At the PBE level, tetragonal Ge2HfO8Zr (I-4, No. 82) (uniaxial [110] strain of -0.5%) shows a theoretical minimum vertical band gap of 4.048 eV. According to PBE, hexagonal AlC4Nb6Si (P-6m2, No. 187) (remark: doubtful: it includes the strain energy of another functional's geometry) has a ΔEf of -0.61 eV per atom. According to HSE06, a 2D slab of Pb4S2SeTe (remark: doubtful) has an ionization energy of 4.37 eV. According to PBE, TiO2 (Fd-3m) (+2.25% biaxial strain in the (001) plane) has a strain energy per atom of 4.691 meV atom⁻¹ and an average in-plane stress (tensile positive) of 1.364 GPa. According to PBEsol+D3(BJ), hexagonal C3PbSi2 (P6_3mc, No. 186) (+3% biaxial strain parallel to (11-20)) has a theoretical minimum vertical band gap of 0.520 eV. According to r2SCAN+D3(BJ), cubic barium aluminum tantalate (Fm-3m, No. 225) (starting from the Fm-3m structure) has a mean atomic volume of 12.6 Å3/atom. According to AM05, tetragonal AlLuN4Sc2 (I-4m2, No. 119) has a mean atomic volume of 11.1 Å3/atom. At the r2SCAN+rVV10 level, hexagonal MoSSe (P-6m2, No. 187) (under +6.75% shear between [11-20] and [1-100]) shows a lowest zone-centre optic mode frequency (negative when imaginary) of 26.17 cm-1. According to HSE06+D3(BJ)-ATM, MgP2TiTe6 (C2) (remark: not the ground state) has a magnetic moment of 0.20 μB per atom. At the r2SCAN level, orthorhombic Al3As2InP2 (Pmm2, No. 25) (uniaxial [100] strain of +0.8%) shows an electron effective mass m* of 0.30 m0. According to PBE, rhombohedral GeMgO6SiZn (R3, No. 146) (-1.5% biaxial strain parallel to (0001)) has a theoretical minimum vertical band gap of 3.666 eV. According to r2SCAN+D3(BJ), white tin (tin) (+1% biaxial strain parallel to (110)) has an electronic DOS in a window of about ±0.2 eV centered on the Fermi energy of 0.442 states/eV per atom and a mean Fermi velocity ⟨vF⟩ of 13.33 10⁵ m/s. At the PET-MAD-S 1.6 (machine-learned potential) level, trigonal C6Mo3TaW2 (P3m1, No. 156) (-0.75% biaxial strain parallel to (0001)) shows a strain energy per atom of 2.359 meV atom⁻¹ and an average in-plane stress (tensile positive) of -4.772 GPa. At the PET-MAD-S 1.6+D3(BJ) (machine-learned potential) level, a 2D slab of HfS2Se6Sn3 (both in-plane lattice constants changed by +1.5%) shows a strain energy per atom of 4.677 meV atom⁻¹ and a mean in-plane stress (σxx + σyy)/2 (negative in compression) of 1.183 N/m. According to PBE, TaNb2CN2 (C2/m) (at 4 GPa) has a mean atomic volume of 10.8 Å3/atom. According to PBE, tetragonal O6PdSr2Te (I4/m, No. 87) (remark: doubtful: it includes the strain energy of another functional's geometry) has a ΔEf of -1.64 eV per atom.